Simulation summary

DFT (r2SCAN) gives Mg7Sc5Ti6S24 (space group P-3m1) (metal: Mg, role: anode) an average discharge voltage to a 0.05 V cutoff vs. Mg metal of 0.53 V, a specific capacity for magnesium down to 0.05 V of 332 mAh/g and a relative volume change upon reaction with magnesium down to 0.05 V of 1 %.